WC gives a (100)-oriented surface of HfGeO4 [#119] (slab thickness = 7.7 Å) an E_vac − E_VBM of 6.7 eV.
DFT-PBEsol gives a freestanding sheet of GeTe an E_vac − E_VBM of 4.3 eV.